Computed values

## gaseous ReO2, name: rhenium dioxide
PBE0-D3(BJ)//ωB97X-D3(BJ) results
remark: not checked against measurements
vertical electron affinity (VEA): 2.35 eV
adiabatic electron affinity: 2.36 eV
negative-ion vertical detachment energy: 2.42 eV

## the reaction AlCl2I* → AlClI* + Cl* on Al/Rh-terminated RhAl(110)
r2SCAN+rVV10//rev-vdW-DF2 results
remark: the same calculation in rev-vdW-DF2 missed its lab check; a pose with a barely broken bond is lower; the saddle has no imaginary mode on a rigid slab
forward activation barrier from the adsorbed reactant: 0.00 eV

## gaseous CO, N2 bath gas at 100 Pa, reactant at 10 Pa
unimolecular rate theory on ωB97M(2)//PBE0-D3(BJ) results
remark: the same calculation in ωB97M-V missed its lab check on main-group rates
upper-limit log10 k_tot (k_tot in s⁻¹), single-step unimolecular dissociation, all channels, 100 °C: -142.8
upper-limit log10 k_tot (k_tot in s⁻¹), single-step unimolecular dissociation, all channels, 200 °C: -111.2
upper-limit log10 k_tot (k_tot in s⁻¹), single-step unimolecular dissociation, all channels, 300 °C: -90.6
upper-limit log10 k_tot (k_tot in s⁻¹), single-step unimolecular dissociation, all channels, 400 °C: -76.1

## polar Pca2₁ phase of Hf0.5Zr0.5O2 with 3.12 cat.% Sr and compensating vacancies on 1.56% of O sites, (001) film, 0% epitaxial strain, one Zr16Hf15SrO63 SQS supercell
r2SCAN+rVV10 results
volume per cation site: 33.77 Å^3
mean polar off-site displacement of the anion sublattice from fluorite: 0.281 angstrom
mean biaxial stress (tension positive): 0.1 GPa

## metallic rhodium [Fm-3m], (3 -1 1)-oriented surface, stepped surface with (100) terraces, unreconstructed
r2SCAN+rVV10 on rescaled PBEsol geometries results
remark: not checked against measurements
surface energy: 3.05 J m-2

## SiI2CH3 surface species on an WSi2(112) slab (tetragonal, Si-terminated)
rev-vdW-DF2 results
net Bader charge of the adsorbate: -0.13 e
ΔWF on adsorption, 1.24 nm² per adsorbate: 0.02 eV
highest-frequency harmonic mode of the adsorbate: 3036 cm⁻¹

## Zr-substituted rutile TiO2 (1 Zr_Ti per 8-f.u. cell), fully strained epitaxial (101) film on MoO2, P1 phase, ideal rutile axes
GGA-PBEsol results
remark: the same calculation in PBEsol on the r2SCAN+rVV10 structure missed its lab check; for one orientation of the dopants
electronic contribution to the permittivity along a: 6.11
high-frequency relative permittivity ε∞ in the b direction: 6.36
optical dielectric constant along the c axis: 7.90

## amorphous Ta2O5 with 4.7 OH per nm², reaction [C5H7O2]* + Ru(EtCp)2 → EtCp* + [C5H7O2]Ru(EtCp)* (Ru(EtCp)2 = bis(ethylcyclopentadienyl)ruthenium) at a full inhibitor layer of acetylacetone (enol) (bound by Hacac + OH* → C5H7O2* + H2O; 3.1 per nm²), 1.27 nm² cell
optB88-vdW//r2SCAN+rVV10 results
remark: not checked against measurements; a higher saddle may lie on the way; crowded by its periodic images; from a constrained structure, not a true saddle; one patch of a glass that a learned potential made; the constraint may raise the top; the slab has a lower form
reaction barrier from the adsorbed state: 4.32 eV

## Ni(CH3N(CH3)CH2CHN(CH3)CH3)/NiSi2(111) (Si-terminated)
RPBE//rev-vdW-DF2 results
remark: the same calculation in rev-vdW-DF2 missed its lab check
formation energy relative to Ni(s), CH4(g), NH3(g) and H2(g): 7.22 eV

## Pd2Tl [Pnma], relaxed using the r2SCAN functional, b the shortest axis and c the longest
r2SCAN + Boltzmann transport with a constant mean free path results
remark: this method missed its lab check; the bands' parts of the mean Hall coefficient nearly cancel, so unequal scattering could change even its sign; so anisotropic that a polycrystal's value can lie far from the mean
ordinary Hall effect (OHE) coefficient in a weak a-axis magnetic field at 295 K (negative for electrons): 1.17 ×10⁻¹⁰ m³/C
ordinary Hall coefficient for B ∥ b and ωcτ ≪ 1 at 295 K (RH < 0 for electrons): -2.98 ×10⁻¹⁰ m³/C
low-field ordinary Hall coefficient RH at 295 K for B ∥ c: 4.56 ×10⁻¹⁰ m³/C
orientation-averaged normal Hall coefficient at 295 K (low field, negative for n-type conduction): 0.916 ×10⁻¹⁰ m³/C

## lone Cu adatom on a single pseudomorphic Cu layer supported on Mo(110)
GGA-PBEsol results
remark: the same calculation in r2SCAN+rVV10 missed its lab check on metal adatoms; it's partly embedded in the top layer; the added element's arrangement is assumed
adsorption energy relative to the free atom (negative = bound): -3.473 eV

## Cl_N defect in a freestanding h-BN monolayer
r2SCAN+rVV10 results
remark: depends on the cell's size; a lower bound, as the guest's own compounds aren't counted; not checked against measurements
formation energy at q = 0 under boron-rich conditions with Cl2 gas as the chlorine source: 1.91 eV
formation energy at q = 0 under nitrogen-rich conditions with Cl2 gas as the chlorine source: 4.60 eV

## InGaZnO4 (amorphous), H atom (of a hydroxyl; nearest O at 0.965 and 2.32 Å; its O has Zn at 1.97 Å (which has 4 O), Zn at 2.05 Å (5 O)) at interstitial H (charge -1; as a hydroxyl; nearest metals Zn at 2.3 Å, Zn at 2.5 Å, Ga at 2.6 Å, Zn at 2.6 Å and Ga at 2.7 Å)
HSE06 on r2SCAN geometries results
remark: such values missed their lab check, which had only other elements; a learned potential made the glass; metals trap two of the electrons, and in HSE06 such forms are almost never as stable as charge +1
C_Q(²H): 0.303 MHz
asymmetry parameter of the nuclear quadrupole interaction: 0.06

## adsorbate-free Ir(111), reaction Cl* + H* → HCl (ligand's removal by adsorbed hydrogen; following HCl → Cl* + H*), 1.02 nm² slab cell
transition-state theory on r2SCAN+rVV10 results
remark: not checked against measurements; the products lie above the transition state
lg(k/s⁻¹) at 100 °C: -2.9
lg(k/s⁻¹) at 200 °C: 0.6
lg(k/s⁻¹) at 300 °C: 2.9
lg(k/s⁻¹) at 400 °C: 4.4

## polar orthorhombic (Pca21) ZrO2, (111) film at +2% biaxial strain
r²SCAN results
remark: not checked against measurements
a: 5.337 angstrom
b-axis lattice constant: 5.112 angstrom
unit-cell parameter c: 5.128 angstrom

## aqueous cleavage of the Si-H bond of Si-H at a corner of a ten-atom cage cut from silicon and capped with H, as on a (111) face (a cluster model of silicon) by F⁻, microsolvated by 3 extra waters, 1 mol/L etchant, associative route
ωB97M-V/SMD//B3LYP-D4 results
remark: this method missed its lab check
G_rel of the reactant complex (RC) at 25 °C, with the infinitely separated reactants set to zero: 31.4 kJ/mol
ΔG‡(TS1) vs. separated reactants (Si–F formation, 25 °C): 56.2 kJ/mol
free energy of intermediate 1 (adduct) at 25 °C with respect to the separated reactants: 51.1 kJ/mol
G_rel(TS2) at 25 °C (Si–H bond rupture, isolated reactants = 0): 135.3 kJ/mol
free energy of intermediate 2, with the bond cleaved and a new group on the centre, relative to the isolated reactants at 25 °C: 132.6 kJ/mol
Gibbs free energy of TS3 (2 H transfers) relative to the separated reactants at 25 °C: 137.5 kJ/mol

## gas-phase fragmentation [VO(OH)3]⁺ → [VO(OH)2]⁺ + OH
ωB97M-V//ωB97X-D3(BJ) results
remark: not checked against measurements
0 K dissociation energy: 1.77 eV

## otherwise uncovered Si(001)-2×1 surface, one C atom buried just below the reacting site, reaction H* + H* → H2(g) (recombinative desorption) at the two atoms of one dimer (Si-H and Si-H), 2.36 nm² slab cell
r2SCAN+rVV10 results
zero-point correction to the activation barrier: -0.10 eV
zero-point correction to ΔE_rxn, to the separated products: -0.17 eV

## gas-phase reaction ZrCl3(OtBu) → ZrCl3(OH) + Me2C=CH2
transition-state theory on PBE0-D3(BJ) results
remark: not checked against measurements
base-10 logarithm of the high-pressure limiting rate constant (in s⁻¹) at 200 °C: -7.7
base-10 logarithm of the high-pressure limiting rate constant (in s⁻¹) at 300 °C: -3.9
base-10 logarithm of the high-pressure limiting rate constant (in s⁻¹) at 400 °C: -1.2

## amorphous SiO2 surface with 1.4 free OH/nm², etch step (*O)3Si(OH) + HF(g) → (*O)3SiF + H2O(g) (HF replacing OH), Si site with initial Si-O bond lengths of 1.62, 1.63, 1.65 and 1.66 Å, cleavage of the 1.62 Å bond, 1.45 nm² surface cell
HSE06-D3(BJ)//r2SCAN+rVV10 results
remark: one patch of a glass that a learned potential made; one site of one small amorphous model; the surface is metastable, as it has a lower form
E_LUMO − E_vac of the slab (after the step, any gaseous product desorbed): -2.09 eV

## oxygen vacancy near the a-ZrO2/a-Al2O3 interface, interface 2, depth 0.3 Å into a-Al2O3, CN(Al) = 1, CN(Zr) = 2
TASK results
remark: one site in one model; a metastable level in HSE06; the same calculation in HSE06 missed its lab check
defect level (+1/0) above EV of a-ZrO2: 3.21 eV

## 1,3-diisopropyltriazene adsorbed on hydroxylated α-Al2O3(0001), with 15.3 bridging OH per nm², associative (non-dissociative) adsorption at 0.73 nm⁻²
r2SCAN+rVV10 results
remark: not checked against measurements
adsorption energy (negative if bound): -1.11 eV

## an intermediate of the gas-phase ligand exchange MoO2Cl2 + AlI3 → MoO2ClI + AlClI2, singlet, with both the old and the new bonds
PW6B95-D3(BJ)//ωB97X-D3(BJ) results
remark: not checked against measurements
enthalpy change from the free reactants at 298 K: -54.3 kJ/mol

## Si(100) (2×1) reconstructed surface with every dimer atom capped by one H, reaction MoCp2H2 → MoH(C5H5)2* + H* (opening one of the surface's Si-Si bonds; MoCp2H2 = bis(cyclopentadienyl)dihydridomolybdenum), 1.18 nm² supercell, gas pressure 10 Pa
transition-state theory on optB88-vdW//r2SCAN+rVV10 results
remark: r2SCAN+rVV10 missed its lab check on sticking probabilities
lg(k/s⁻¹) for the reaction starting from the adsorbed state, 250 °C: -1.8

## columbium [Im-3m], impurity-diffusion jump of one silver atom into a neighboring niobium vacancy, jump distance 2.86 Å, fractional displacement (0.5, 0.5, 0.5)
r2SCAN + a wind-force scattering model results
remark: this method missed its lab check; its sign is often wrong in transition metals
electromigration wind-force coefficient K, Z*_wind × ρ, with j parallel to the jump vector (negative = force in the direction of electron flow): 35 μΩ·cm

## gas-phase reaction HfEt4 → HfHEt3 + C2H4
PBE0-D3(BJ) results
imaginary frequency of the transition state (absolute value): 60 cm⁻¹
RTS(C-H) for bond breaking: 2.149 angstrom
RTS(Hf-C) for bond breaking: 2.626 angstrom
TS Hf-H bond distance (bond being made): 1.871 angstrom

## vapor-phase SiCl2 insertion into a bond of CuCl producing Cu(SiCl3)
PBE0-D3(BJ)//ωB97X-D3(BJ) results
remark: the same calculation in ωB97M-V missed its lab check on transition metals' reaction enthalpies
enthalpy of reaction at 298 K: -195.5 kJ/mol

## SiH2(OSiH3)–OSiH3 + HF reaction in water (Si–O cleavage, cluster model of hydrogen silsesquioxane), microsolvated by 3 extra waters, 1 mol/L etchant, associative route
ωB97M-V/SMD//B3LYP-D4 results
remark: this method missed its lab check; the change with temperature is unreliable
Gibbs free energy barrier at 80 °C (largest rise from the reactants or any preceding minimum): 61.7 kJ/mol
decadic logarithm of the Eyring–Polanyi rate per bond in s⁻¹ at 80 °C with etchant at 1 mol dm⁻³: 3.7

## Au adsorbed on free-standing monolayer 1T-ZrS2
r2SCAN+rVV10 results
remark: a shallow level, mostly set by the cell's size; depends on the cell's size; such values missed their lab check
(0/+1) thermodynamic transition level above the valence band edge: 1.32 eV
(0/+1) thermodynamic transition level below the conduction band edge: 0.22 eV
ε(+1/0) − E_vac: -5.48 eV

## gas-phase reaction CH3CH(CH3)NH2 → CH3CHCH3 + NH2
ωB97M-V//PBE0-D3(BJ) results
remark: not checked against measurements
reaction enthalpy at 298 K: 357.5 kJ/mol

## Si2N2O on Si(001), Si dangling bond (backed by three Si, a centre of the Pb family) near the interface, 0.8 Å into the Si from interface 1, total charge +1, reaction: Si-H + H on an anion → bare Si + H2
r2SCAN + transition-state theory with a kT/h prefactor results
remark: one path at one site in one model; the same calculation in HSE06 missed its lab check
log10 of the zero-point-energy-corrected forward reaction frequency in Hz (s⁻¹) at 125 °C: 9.0
log10 of the zero-point-energy-corrected forward reaction frequency in Hz (s⁻¹) at 400 °C: 10.8
zero-point-corrected log10 of the reverse reaction rate in s⁻¹ at 125 °C: 8.4
zero-point-corrected log10 of the reverse reaction rate in s⁻¹ at 400 °C: 10.5

## the gas-phase ion-pair formation e⁻ + MgCp(SMe) → MgCp⁺ + SMe⁻ + e⁻
r2SCAN-D4//ωB97X-D3(BJ) results
remark: not checked against measurements
thermodynamic threshold energy at 0 K: 8.04 eV